Computed values

PET-MAD-S 1.6+D3(BJ) (machine-learned potential) gives TiSe5 [Cmcm] (biaxial ε∥ = -1.2%, (010) plane) an energy relative to the unstrained structure of 2.798 meV per atom and a ⟨σ∥⟩ (tension positive) of -1.545 GPa.
r2SCAN+rVV10 gives CuAu-ordered Ga2PAs [P-4m2] (-1% biaxial strain in the (001) plane) an energy relative to the unstrained structure of 2.103 meV per atom and a ⟨σ∥⟩ (tension positive) of -1.450 GPa.
MACE-MPA-0 (machine-learned potential) predicts that AgCu4NiSn2 [Pmm2] (uniaxial [010] strain of -1%) has an energy relative to the unstrained structure of 0.344 meV per atom and a uniaxial stress σ (positive in tension) of -0.752 GPa.
rVV10 gives OsO2F4 [P61] (+1.5% (0001) biaxial strain, out-of-plane dimension fixed) an energy relative to the unstrained structure of 0.818 meV per atom and a ⟨σ∥⟩ (tension positive) of 0.580 GPa.
MACE-MPA-0 (machine-learned potential) gives Rh8Au [I4/mmm] (-3% (001) biaxial strain, out-of-plane dimension fixed) an energy relative to the unstrained structure of 50.84 meV per atom and a ⟨σ∥⟩ (tension positive) of -20.75 GPa.
GGA-PBEsol gives Pb4HgTe5 [I4/mmm] (+1% biaxial strain in the (001) plane) an energy relative to the unstrained structure of 2.063 meV per atom and a ⟨σ∥⟩ (tension positive) of 1.077 GPa.
SevenNet-l3i5 (machine-learned potential) gives Cu3SbS4 [P-43m] (-3% biaxial strain in the (110) plane) an energy relative to the unstrained structure of 6.080 meV per atom and a ⟨σ∥⟩ (tension positive) of -1.593 GPa.
PET-OMat-S+D3(BJ) (machine-learned potential) gives NaTaF6 [Fm-3m] (+3% (111) biaxial strain, out-of-plane dimension fixed) an energy relative to the unstrained structure of 5.373 meV per atom and a ⟨σ∥⟩ (tension positive) of 1.408 GPa.
PET-OMAD-S+D3(BJ) (machine-learned potential) gives AgAlGeS4 [I-4] (uniaxial [001] strain of +2%) an energy relative to the unstrained structure of 0.843 meV per atom and a uniaxial stress σ (positive in tension) of 0.645 GPa.
PET-OMAD-S (machine-learned potential) predicts that Al3N2As [I-4m2] (biaxial ε∥ = -1.5%, (001) plane) has an energy relative to the unstrained structure of 2.797 meV per atom and a ⟨σ∥⟩ (tension positive) of -2.189 GPa.
PET-OMAD-S (machine-learned potential) predicts that ordered Cs1.5Rb1.5Bi [P3m1] (biaxial ε∥ = -0.8%, (0001) plane) has an energy relative to the unstrained structure of 0.502 meV per atom and a ⟨σ∥⟩ (tension positive) of -0.193 GPa.
r²SCAN predicts that In3Ga3PSb5 [Pm] (uniaxial [001] strain of +1.6%) has an energy relative to the unstrained structure of 2.063 meV per atom and a uniaxial stress σ (positive in tension) of 1.386 GPa.
EAM (force field) predicts that D03 Cu3Al (uniaxial [111] strain of +1%) has an energy relative to the unstrained structure of 0.748 meV per atom and a uniaxial stress σ (positive in tension) of 1.963 GPa.
r2SCAN+D3(BJ)-ATM predicts that Na2O [Fd-3m] (biaxial ε∥ = +1%, (111) plane) has an energy relative to the unstrained structure of 0.492 meV per atom and a ⟨σ∥⟩ (tension positive) of 0.197 GPa.
r²SCAN gives Ag3Cd2AsO6 [C2/m] (+2.4% [010]/[100] shear strain) an energy relative to the unstrained structure of 0.999 meV per atom and a τ_shear of 0.949 GPa.
PET-OMAD-S (machine-learned potential) predicts that HgMg2Zn2SeTe4 [Cm] (+2% biaxial strain in the (010) plane, other dimensions held) has an energy relative to the unstrained structure of 7.117 meV per atom and a ⟨σ∥⟩ (tension positive) of 1.815 GPa.